Simulation summary

When AuPt2Ba in R-3m, no. 166 is calculated with r2SCAN meta-GGA, the bare plasma frequency ωpl is 6.17 eV, the r.m.s. Fermi speed is 9.32 ×10⁵ m/s, the ρ0 × λ is 12.3 ×10⁻¹⁶ Ω m², the minimum plasma frequency is 2.19 eV, the maximum plasma frequency is 7.40 eV and the best-axis ρλ is 8.66 ×10⁻¹⁶ Ω m². When Zr4CuSi4 in C2/m is calculated with r2SCAN meta-GGA, the bare plasma frequency ωpl is 3.15 eV, the r.m.s. Fermi speed is 4.28 ×10⁵ m/s, the ρ0 × λ is 22.2 ×10⁻¹⁶ Ω m², the minimum plasma frequency is 3.05 eV, the maximum plasma frequency is 3.34 eV and the best-axis ρλ is 19.6 ×10⁻¹⁶ Ω m². When Ga10NiLa2 in I4/mmm, no. 139 is calculated with r2SCAN meta-GGA, the bare plasma frequency ωpl is 3.38 eV, the r.m.s. Fermi speed is 6.13 ×10⁵ m/s, the ρ0 × λ is 29.5 ×10⁻¹⁶ Ω m², the minimum plasma frequency is 2.04 eV, the maximum plasma frequency is 3.88 eV and the best-axis ρλ is 23.3 ×10⁻¹⁶ Ω m². We ran r2SCAN meta-GGA on PtVTi2C in P4/mmm, no. 123 and found that its bare plasma frequency ωpl is 3.48 eV, its r.m.s. Fermi speed is 3.56 ×10⁵ m/s, its ρ0 × λ is 15.9 ×10⁻¹⁶ Ω m², its minimum plasma frequency is 2.78 eV, its maximum plasma frequency is 4.57 eV and its best-axis ρλ is 9.74 ×10⁻¹⁶ Ω m². When GaNiV2 in P4/mmm, no. 123 is calculated with r2SCAN meta-GGA, the bare plasma frequency ωpl is 4.20 eV, the r.m.s. Fermi speed is 3.11 ×10⁵ m/s, the ρ0 × λ is 9.54 ×10⁻¹⁶ Ω m², the minimum plasma frequency is 4.11 eV, the maximum plasma frequency is 4.24 eV and the best-axis ρλ is 8.55 ×10⁻¹⁶ Ω m². We ran r2SCAN meta-GGA on Pd6NiTi in P4/mmm, no. 123 and found that its bare plasma frequency ωpl is 3.18 eV, its r.m.s. Fermi speed is 2.89 ×10⁵ m/s, its ρ0 × λ is 16.5 ×10⁻¹⁶ Ω m², its minimum plasma frequency is 2.88 eV, its maximum plasma frequency is 3.71 eV and its best-axis ρλ is 12.4 ×10⁻¹⁶ Ω m². When LaScPt2Si2 in P-3m1 is calculated with r2SCAN meta-GGA, the bare plasma frequency ωpl is 4.21 eV, the r.m.s. Fermi speed is 6.23 ×10⁵ m/s, the ρ0 × λ is 18.5 ×10⁻¹⁶ Ω m², the minimum plasma frequency is 3.69 eV, the maximum plasma frequency is 4.45 eV and the best-axis ρλ is 18.1 ×10⁻¹⁶ Ω m². When Pt3Al2 in P-3m1 is calculated with r2SCAN meta-GGA, the bare plasma frequency ωpl is 6.30 eV, the r.m.s. Fermi speed is 5.90 ×10⁵ m/s, the ρ0 × λ is 9.63 ×10⁻¹⁶ Ω m², the minimum plasma frequency is 6.18 eV, the maximum plasma frequency is 6.35 eV and the best-axis ρλ is 9.28 ×10⁻¹⁶ Ω m². When IrMgCa in Pnma, no. 62 is calculated with r2SCAN meta-GGA, the bare plasma frequency ωpl is 3.17 eV, the r.m.s. Fermi speed is 4.18 ×10⁵ m/s, the ρ0 × λ is 22.5 ×10⁻¹⁶ Ω m², the minimum plasma frequency is 3.09 eV, the maximum plasma frequency is 3.26 eV and the best-axis ρλ is 21.3 ×10⁻¹⁶ Ω m². We ran r2SCAN meta-GGA on RuMnNbSi in F-43m, no. 216 and found that its bare plasma frequency ωpl is 1.10 eV, its r.m.s. Fermi speed is 3.27 ×10⁵ m/s and its ρ0 × λ is 142 ×10⁻¹⁶ Ω m². We ran r2SCAN meta-GGA on AlCu2Y5 in I4/mcm, no. 140 and found that its bare plasma frequency ωpl is 2.35 eV, its r.m.s. Fermi speed is 2.12 ×10⁵ m/s, its ρ0 × λ is 20.2 ×10⁻¹⁶ Ω m², its minimum plasma frequency is 2.26 eV, its maximum plasma frequency is 2.39 eV and its best-axis ρλ is 19.5 ×10⁻¹⁶ Ω m². When Pt8Mg2As in P4/mmm, no. 123 is calculated with r2SCAN meta-GGA, the bare plasma frequency ωpl is 4.38 eV, the r.m.s. Fermi speed is 3.86 ×10⁵ m/s, the ρ0 × λ is 11.1 ×10⁻¹⁶ Ω m², the minimum plasma frequency is 3.95 eV, the maximum plasma frequency is 4.58 eV and the best-axis ρλ is 10.4 ×10⁻¹⁶ Ω m². We ran r2SCAN meta-GGA on Sn3PtCa in I4mm, no. 107 and found that its bare plasma frequency ωpl is 3.94 eV, its r.m.s. Fermi speed is 7.26 ×10⁵ m/s, its ρ0 × λ is 24.5 ×10⁻¹⁶ Ω m², its minimum plasma frequency is 3.80 eV, its maximum plasma frequency is 4.02 eV and its best-axis ρλ is 23.6 ×10⁻¹⁶ Ω m². We ran r2SCAN meta-GGA on CoPd5Se in P4/mmm and found that its bare plasma frequency ωpl is 2.92 eV, its r.m.s. Fermi speed is 3.58 ×10⁵ m/s, its ρ0 × λ is 23.6 ×10⁻¹⁶ Ω m², its minimum plasma frequency is 2.81 eV, its maximum plasma frequency is 3.13 eV and its best-axis ρλ is 22.7 ×10⁻¹⁶ Ω m². We ran r2SCAN meta-GGA on Sc7InS5 in Cmcm and found that its bare plasma frequency ωpl is 2.39 eV, its r.m.s. Fermi speed is 2.62 ×10⁵ m/s, its ρ0 × λ is 24.6 ×10⁻¹⁶ Ω m², its minimum plasma frequency is 1.93 eV, its maximum plasma frequency is 2.80 eV and its best-axis ρλ is 17.8 ×10⁻¹⁶ Ω m². We ran r2SCAN meta-GGA on Bi2RhMg8 in C2/m, no. 12 and found that its bare plasma frequency ωpl is 3.70 eV, its r.m.s. Fermi speed is 6.57 ×10⁵ m/s, its ρ0 × λ is 24.9 ×10⁻¹⁶ Ω m², its minimum plasma frequency is 2.06 eV, its maximum plasma frequency is 4.41 eV and its best-axis ρλ is 18.4 ×10⁻¹⁶ Ω m².